Computed values

According to r2SCAN+rVV10, an unsupported 6-cation-layer (100) slab cleaved from ferroelectric o-Hf0.5Zr0.5O2 (Pca21) (spontaneous polarization along c, Hf/Zr/Hf/Zr plane sequence, top and bottom surfaces each with 2 H2O added per 26 Å²) (remark: not checked against measurements) has an energy measured from the monoclinic (P21/c) bulk and a reservoir of free H2O at 0 K of 20.4 meV per cation.